Calculated properties

When an O atom (neighbours Ga at 1.94 Å (which has 5 O), Ga at 1.97 Å (4 O), Ga at 2.03 Å (6 O), Ga at 2.06 Å (5 O)) in amorphous form of Ga2O3 (defect-free, quenched sample 2, 1 eV broadening, energy scale calibrated to ZnO's measured peak) is calculated with r2SCAN with half a core hole (remark: not checked against measurements; a learned potential made the glass), the peak cross-section of the O K-edge absorption (1st of 3 peaks) is 1.40 Mb, the peak cross-section of the O K-edge absorption (2nd of 3 peaks) is 0.92 Mb and the peak cross-section of the O K-edge absorption (3rd of 3 peaks) is 0.67 Mb.

We ran rev-vdW-DF2 on BHF2* dissociation to BHF* + F* at the (110) surface of tungsten (remark: this method missed its lab check) and found that its activation barrier from the adsorbed reactant is 0.29 eV and its energy of the transition state relative to the gas-phase reactant is -0.93 eV.

When N at the Σ9 symmetric tilt boundary with GB plane (114) and tilt axis [1-10] in bcc Mo (one solute atom per 0.84 nm²) is calculated with RPBE (remark: only its sign in r2SCAN was checked against measurements), the Rice-Wang change in the work of separation per solute atom (negative if embrittling) (solute at its most stable site on either fracture surface) is -0.78 eV.

We ran harmonic transition-state theory on RPBE//rev-vdW-DF2 on splitting of chemisorbed MoF3 into adsorbed MoF2 and a fluorine adatom on Si-terminated Mo5Si3(110) and found that its log10 of the forward rate constant in s⁻¹ (200 °C) is 11.3, its log10 of the forward rate constant in s⁻¹ (300 °C) is 11.6, its log10 of the forward rate constant in s⁻¹ (400 °C) is 11.8 and its log10 of the backward rate constant in s⁻¹ (300 °C, per site at unit coverages) is 6.2.

When a vacancy of Pd in free-standing monolayer PdS2 (pentagonal) is calculated with rev-vdW-DF2 (remark: such values missed their lab check), the transition level above valence band (-1/-2) is 2.01 eV, the transition level below conduction band (-1/-2) is -0.72 eV and the transition level relative to the vacuum level (-1/-2) is -3.77 eV.

When Ge (Fd-3m) with P on 1.85% of the Ge sites (8.1×10²⁰ cm⁻³) (periodic array of neutral dopants, at the undoped r2SCAN lattice, no spin-orbit coupling, conduction band edge taken at L) is calculated with HSE06 on r2SCAN geometries (remark: not checked against measurements), the Fermi level above the conduction band edge (undoped host with as many electrons in rigid bands) is 0.428 eV and the density of states at the Fermi level (undoped host with as many electrons in rigid bands) is 5e+21 per eV per cm³.

We ran r2SCAN with spin–orbit coupling + Boltzmann transport with a constant relaxation time on Zr3Cu4Ge2 in P-62m (r2SCAN structure) (remark: the same calculation in r2SCAN missed its lab check on Hall coefficients for a constant mean free path) and found that its ordinary weak-field Hall coefficient at 295 K (negative if electron-like) (field along a) is -2.64 ×10⁻¹⁰ m³/C, its ordinary weak-field Hall coefficient at 295 K (negative if electron-like) (field along c) is -0.110 ×10⁻¹⁰ m³/C and its ordinary weak-field Hall coefficient at 295 K (negative if electron-like) (averaged over directions) is -1.80 ×10⁻¹⁰ m³/C.

We ran ωB97X-D3(BJ) on gaseous VOBr2 (name: dibromooxovanadium) and found that its V-O distance is 1.540 Å, its V-Br distance (center to ligand) is 2.307 Å, its Br-V-Br angle is 125 degrees and its Br-V-O angle is 118 degrees.

When an In atom (bonded to 5 O and 1 H; to 6 O without the defect; 2.44 Å from the defect) at an O vacancy holding one H (charge +1; as H on metal; the missing O was bonded to 4 In; nearest metals In at 2.0 Å, In at 2.4 Å, In at 2.5 Å, In at 2.6 Å and In at 3.2 Å) in amorphous indium gallium oxide with an atomic In:Ga ratio of 3:1 is calculated with LAK on r2SCAN geometries (remark: such values missed their lab check, which had only other elements; a learned potential made the glass), the quadrupole coupling C_Q of ¹¹⁵In is 116 MHz.

We ran HSE on a near-interface Ge vacancy in SiO2/Si0.75Ge0.25(001) (Si0.75Ge0.25 pseudomorphic to Si) (2.1 Å into the Si0.75Ge0.25 from interface 1, at a site bonded to 1 Ge + 3 Si) (remark: one site in one model; a metastable level; the defect moves or rebonds away from this site; includes a wider rearrangement of the stack; a lower state of another sort isn't counted; this method missed its lab check; includes rebonding) and found that its vertical level above valence band of Si0.75Ge0.25 (charge -1 to 0) is -0.02 eV, its relaxation energy after the vertical transition (charge -1 to 0) is 0.83 eV and its mass-weighted displacement ΔQ between the charge states (0/-1) is 11.8 amu^½ Å.

When magnesium at the silicon position (Mg_{Si}) in beta-silicon nitride (in its lowest form at each charge) is calculated with DD-r2SCAN (remark: the supercell may bias an open shell's anisotropy; not checked against measurements), the slope of the formation energy with tensile biaxial strain in the (001) plane (charge -1, Fermi level at the valence band top) is -265 meV/%, the slope of the formation energy with tensile strain under uniaxial stress along [100] (charge -1, Fermi level at the valence band top, minimum over orientations) is -117 meV/% and the slope of the formation energy with tensile strain under uniaxial stress along [100] (charge -1, Fermi level at the valence band top, maximum over orientations) is -23 meV/%.

When interstitial Mo in C in Fd-3m is calculated with DD-RSH-CAM, the distance from the Mo atom to its nearest neighbour, C (charge +1) is 1.82 Å, the distance from the Mo atom to its nearest neighbour, C (charge 0) is 1.73 Å and the distance from the Mo atom to its nearest neighbour, C (charge -1) is 1.73 Å.